Simulation summary

At the HSE06@PBE level, Li2GeO3(1 0 0) in No. 36 (slab thickness = 9.6 Å) shows an electron affinity of 2.00 eV.
At the PBE level, ordered Cd0.5Zn0.5O(11-20) in No. 156 (slab thickness = 10.1 Å) shows an electron affinity of 5.01 eV.
According to TPSS, SrMg2Bi2(11-20) in No. 164 (slab thickness = 9.6 Å) has an electron affinity of 3.15 eV.
At the LDA level, InGaZnO4(11-20) in No. 160 (slab thickness = 6.7 Å) shows an electron affinity of 5.17 eV.
According to HSE06@PBE, NaCl-type CsF(1 1 0) (slab thickness = 6.3 Å) has an electron affinity of 0.80 eV.
According to PBEsol, the (11-20) surface of Zn5S3Se2 in R3m (5.8 Å film) has an electron affinity of 3.55 eV.
According to r2SCAN, ZrO2(0 0 1) in No. 62 (slab thickness = 14.5 Å) has an electron affinity of 2.02 eV. Experiment gives ZrO2 (phase not stated) an electron affinity of 2.4 eV.
At the rSCAN level, the (111) surface of antifluorite Mg2Ge in Fm-3m (14.7 Å film) shows an electron affinity of 2.72 eV.
According to PBE, B2NP(11-20) in No. 160 (slab thickness = 5.8 Å) has an electron affinity of 4.20 eV.
At the PBE+D3(BJ) level, a free-standing 2D crystal of HfPt2SSe5 in No. 8 (2 ML) (remark: doubtful: the cells may differ in a second way, such as a distortion that only some of them made, so their differences needn't come from the stated change) shows an electron affinity of 4.70 eV.
According to SCAN, Ga2AlAsSb2(11-20) in No. 156 (slab thickness = 8.5 Å) has an electron affinity of 4.00 eV.
At the LDA level, a (10-10) surface slab of CdTe (thickness ≈ 12 Å, Se substituted for the outermost Te) shows an electron affinity of 4.68 eV.
According to HSEsol, a neutral S monovacancy in a sheet of WSSe (36-atom host supercell) (remark: doubtful) has an electron affinity of 4.32 eV.
According to HSE06@PBE, the (100) surface of HInO2 in Pmn21 (4.9 Å film) has an electron affinity of 4.36 eV.
According to HSE06@PBE, the (100) surface of Li2AgAlN2 in Pmn21 (8.0 Å film) (remark: doubtful: the cells may differ in a second way, such as a distortion that only some of them made, so their differences needn't come from the stated change) has an electron affinity of 2.21 eV.
According to LDA, a free-standing 2D crystal of ZrOS in No. 156 (1-layer) (remark: doubtful) has an electron affinity of 3.37 eV.
According to PBEsol+D3, the (11-20) surface of MgGeN2 in P3m1 (6.4 Å film) has an electron affinity of 3.88 eV.
According to r2SCAN, MgGeP2(0 1 0) in No. 33 (slab thickness = 16.3 Å) has an electron affinity of 4.02 eV.
According to HSEsol, baddeleyite-type TiO2(1 0 0) (slab thickness = 9.4 Å) has an electron affinity of 4.94 eV. Experimentally, TiO2 (rutile, P42/mnm) has an electron affinity of 4 eV.
According to HSE06, the (10-10) surface of CrF3 in R-3c (7.1 Å film) has an electron affinity of 5.21 eV.
According to WC, zinc-blende Si0.5Ge0.5(1 1 0) (slab thickness 6.0 Å, H-passivated) has an electron affinity of 3.27 eV.
At the WC level, a free-standing 2D crystal of ordered In0.5Al0.25Ga0.25Se0.5Te0.5 shows an electron affinity of 4.54 eV.
According to LDA, a sheet of HfZrO3Te in Pmm2 (2 layers) (remark: doubtful) has an electron affinity of 4.26 eV.
According to PBEsol, wurtzite HgTe(10-10) (slab thickness = 4.0 Å) has an electron affinity of 4.03 eV. Measurements on HgTe (F-43m) find an electron affinity of 5.5 eV.
At the PBE level, a neutral Se monovacancy (site 4 of 5) in a sheet of In4Ga2Se5S (36-atom host supercell) (remark: doubtful) shows an electron affinity of 4.75 eV.
At the r2SCAN level, the (1 1 1) facet of cuprite (Cu2O) (slab thickness = 4.8 Å) shows an electron affinity of 4.32 eV. Experimentally, Cu2O (Pn-3m) has an electron affinity of 3.1 eV (approximate value).
According to PBEsol, a free-standing 2D crystal of CrCoS2Br2 has an electron affinity of 5.69 eV.
At the rev-vdW-DF2 level, a free-standing 2D crystal of CdPb3O4 in No. 99 (1-layer) shows an electron affinity of 2.83 eV.
According to r2SCAN+D3(BJ), a free-standing 2D crystal of ordered In0.5Ga0.5Se0.5Te0.5 in No. 8 (3 ML) (remark: doubtful) has an electron affinity of 4.64 eV.
At the r2SCAN level, BaCd2P2(10-11) in No. 164 (slab thickness = 10.3 Å) shows an electron affinity of 2.35 eV.
According to PBEsol+D3(BJ), a free-standing 2D crystal of CdCl2 in No. 166 (3 ML) has an electron affinity of 4.44 eV.
At the r2SCAN+rVV10 level, a free-standing 2D crystal of BiSbTe3 in No. 160 (1-layer) (remark: doubtful) shows an electron affinity of 4.31 eV.